Calculated properties

With HSE06-D3(BJ)//r²SCAN+rVV10, we obtain for the etch step *OH + *OH → *O + H2O(g) (H2O forming from OH and a neighbouring OH; once the site has reacted with 2 HCl) on tetragonal SrTiO3(001) (clean, SrO-terminated) (1.21 nm² cell) (remark: not checked against measurements; a higher saddle may lie on the way; the initial surface may have a lower form; the saddle covers only a later part of the step) an Ea of 0.51 eV and an overall energy barrier, desorption included (largest energy rise from any state to any later state) of 1.54 eV.